- atomic I adsorbed on Cu(111): r2SCAN+rVV10//rev-vdW-DF2 (remark: the same calculation in rev-vdW-DF2 missed its lab check) chemisorption or physisorption energy (negative if bound) -3.12 eV, formation energy with HI(g) and H2(g) as reference states -2.03 eV
- isolated Ne⁰–As⁰ atom pair, lowest electronic state found, relative to the separate atoms: scalar-relativistic LDA (remark: not checked against measurements) interatomic potential at 1 Å 49.75 eV, interatomic potential at 1.1 Å 30.57 eV, interatomic potential at 1.2 Å 19.27 eV, interatomic potential at 1.3 Å 12.48 eV, interatomic potential at 1.4 Å 8.332 eV, interatomic potential at 1.5 Å 5.741 eV
- amorphous In-Ga oxide (In:Ga = 1:5), Ga atom (neighbours O at 1.90, 1.92, 1.93 and 2.06 Å; nearest metal Ga at 2.79 Å; 1.58 Å from the defect) at an O vacancy (charge +1; the missing O was bonded to 1 In and 2 Ga; nearest metals Ga at 1.6 Å, Ga at 1.7 Å, In at 2.6 Å, Ga at 3.3 Å and In at 3.7 Å): HSE06 on r2SCAN geometries (remark: a learned potential made the glass; this form is never the stable one in HSE06) l = 0 component of the spin population in the atom's PAW augmentation sphere 0.038 electrons, l = 1 projected spin population in the atom's PAW augmentation sphere 0.037 electrons, spin-up minus spin-down d occupation in the atom's PAW sphere 0.009 electrons
- Si(100)-(2×1), with one OH and one H on each dimer, and every OH on the same side of the row, reaction O-[C3H9Si]* + Ru(EtCp)2 → O-Ru(EtCp)* + [C3H9Si]EtCp (Ru(EtCp)2 = bis(ethylcyclopentadienyl)ruthenium) at a full inhibitor layer of (dimethylamino)trimethylsilane (bound by SiMe3(NMe2) + H* → SiC3H9* + C2H7N; 3.4 per nm²), less one molecule per cell,, 1.18 nm² cell: HSE06-D3(BJ)//r2SCAN+rVV10 (remark: not checked against measurements; from a constrained structure, not a true saddle) ETS relative to the separated reactants 4.17 eV, ΔE‡ (from the adsorbed state) 5.17 eV
- amorphous SiO2 with 4.1 OH per nm², reaction O-H* + SiH3(NiPr2) → O-SiH2(NiPr2)* + H2 (first ligand exchange), 1.45 nm² cell: HSE06-D3(BJ)//r2SCAN+rVV10 with a CCSD(T) cluster correction (remark: r2SCAN+rVV10 missed its lab check on barriers; includes a rearrangement after desorption; one patch of a glass that a learned potential made) overall Ea (max. rise from any state to a later state, incl. desorption) 1.57 eV
- wurtzite AlN (P63mc), Be on Al's site next to a vacancy of Al, net spin 1 μB at charge +1 and 0 μB at charge 0, in a metastable form at charge 0: r2SCAN (remark: the same atoms are lower as another defect; such energies were too low in their lab check) vertical emission energy for radiative electron capture at charge state +1 3.21 eV, vertical electron photoionization energy of the defect in charge state 0 4.36 eV, vertical emission energy for recombination of a valence band hole with the defect in charge state 0 0.54 eV, Franck-Condon photoionization energy for hole release from charge +1 1.69 eV
- gas-phase electron-impact dissociative ionization e + CFI → CF⁺ + I + 2e: B2GP-PLYP-D3(BJ)//ωB97X-D3(BJ) (remark: this method's mean absolute error is over its lab check's limit) minimum energy thermochemically required for the reaction at 0 K 11.07 eV
- the gas-phase silylation Ir(C2H4)2Cp + SiH4 → Ir(C2H4)2(SiH3) + CpH: ωB97M-V//ωB97X-D3(BJ) κ_Eck at 100 °C for the highest-lying TS 1, κ_Eck at 200 °C for the highest-lying TS 1, κ_Eck at 300 °C for the highest-lying TS 1, κ_Eck at 400 °C for the highest-lying TS 1